LaNi3Ag2 (Cmmm, no. 65)
functional: MACE-MPA-0 (machine-learned potential)
remark: without LO-TO splitting
maximum zone-center phonon frequency (no LO-TO splitting): 239 1/cm

FrBr2 (C2/m, no. 12)
functional: PET-MAD-S 1.6 (machine-learned potential)
polycrystalline shear modulus in the Voigt-Reuss-Hill approximation: 6.43 GPa
modulus of elasticity (Hill average): 16.85 GPa
Voigt-Reuss-Hill Poisson ratio ν_VRH: 0.309
longitudinal sound speed in the polycrystalline material: 2.189 km/s
S-wave velocity of the polycrystalline material: 1.150 km/s
Debye temperature derived from elastic moduli: 108.8 K

In5GaP2Sb4 (Cm, no. 8)
functional: r2SCAN+D3(BJ)
average volume per atom: 30 Å^3/atom

BaMgSe2 (Cmcm, no. 63)
functional: DFT (r2SCAN)
hole eff. mass (directional harmonic avg.): 0.626 mₑ

Gd3GaO (P-4m2, no. 115), lattice parameters set to Gd3AlO values
functional: DFT-PBEsol
mean nearest-neighbor separation: 2.558 Å
average distance from the Ga site to its 12 nearest neighbors: 3.342 Å

ordered InP0.8As0.2 (I-4m2, no. 119)
functional: DFT-PBEsol
S-wave velocity of the polycrystalline material: 2.504 km/s
Debye temperature derived from elastic moduli: 281.1 K

SrPt4In (F-43m, no. 216)
functional: DFT-PBEsol
average volume per atom: 18 Å^3/atom

Pt4AuCuSn2 (Amm2, no. 38), lattice parameters set to Ni4AuCuSn2 values
functional: hybrid DFT (HSE06)
DOS within ~0.2 eV of E_F: 0.269 states/eV per atom

Li2TlAlSe4 (I-4)
functional: DD-PBE0
calculated bandgap: 2.6 eV

Pb3BeN2O (P4/mmm)
functional: BLYP
DOS within ~0.2 eV of E_F: 0.279 states/eV per atom

rhombohedral ScCuO2, -1.6% uniaxial deformation along [1-100]
functional: r2SCAN+D3(BJ)-ATM
elastic strain energy: 1.927 meV/atom
tension-positive uniaxial stress: -3.056 GPa

TiPd2 (I4/mmm, no. 139), -3% uniaxial deformation along [001]
functional: MEAM (force field)
average volume per atom: 15 Å^3/atom